First-principles data

Task: estimate the PBE result for YZrS$_{2}$ [R$\bar{3}$m] (pressure: 3 GPa).
Answer: near-Fermi-level density of states (DOS, window half-width ≈ 0.2 eV) 0.467 states/eV per atom and Fermi velocity averaged over the Fermi surface 7.376 10⁵ m/s

Q: What does r2SCAN give for CuMg [Pm$\bar{3}$m]?
A: The near-Fermi-level density of states (DOS, window half-width ≈ 0.2 eV) is 0.276 states/eV per atom and the Fermi velocity averaged over the Fermi surface is 12.05 10⁵ m/s.